Calculated properties

Ga4La3Mg7 (No. 12) | DFT (r2SCAN) | bandwidth of hyperbolic dispersion: 0.00 eV | average imaginary part of the interband relative permittivity (800–2500 nm): 41
Ca2Rh4Sn3Zn (No. 115) | DFT (r2SCAN) | bandwidth of hyperbolic dispersion: 0.00 eV | average imaginary part of the interband relative permittivity (800–2500 nm): 39